Q: What does r2SCAN+rVV10 give for one Cu atom on free-standing monolayer 1H-MoS2 with Re in place of one Mo (where it lands, in a periodic sheet of 81 atoms)?
A: The highest filled level relative to the vacuum (on the atom's side) is -4.50 eV and the lowest empty level relative to the vacuum (on the atom's side) is -4.21 eV.

Q: What does HSE06+rVV10 on r2SCAN+rVV10 geometries give for one Fe atom on free-standing monolayer h-BN with a four-atom hole (one B and its three neighbours) (where it lands, in a periodic sheet of 68 atoms)?
A: The highest filled level relative to the vacuum (on the atom's side) is -3.86 eV and the lowest empty level relative to the vacuum (on the atom's side) is -2.02 eV.

Q: What does HSE06+rVV10 on r2SCAN+rVV10 geometries give for one Ti atom on free-standing pristine monolayer MoS2 in the 1H phase, under 4% biaxial tension (where it lands, in a periodic sheet of 81 atoms) (remark: the spin state depends on the k-mesh)?
A: The highest filled level relative to the vacuum (on the atom's side) is -4.58 eV and the lowest empty level relative to the vacuum (on the atom's side) is -4.08 eV.

Task: estimate the HSE06+rVV10 on r2SCAN+rVV10 geometries result for Rh adatom on a free-standing 1H-MoTe2 monolayer containing a single top-layer Te vacancy (where it lands from above, in a periodic sheet of 62 atoms).
Answer: highest filled level relative to the vacuum (on the atom's side) -5.17 eV and lowest empty level relative to the vacuum (on the atom's side) -4.18 eV